Within r2SCAN+rVV10, Ag(111)/ferroelectric orthorhombic ZrO₂(210) is found to have a shortest interatomic distance across the interface of 2.38 Å and an interface dipole potential step ΔV of 0.47 eV.
Within r2SCAN with HSE06 band edges, the TiAl₃/AlN(10-10) metal-semiconductor junction (remark: this method failed its lab check) is found to have an n-type Schottky barrier of 2.55 eV and a p-type Schottky barrier of 3.06 eV.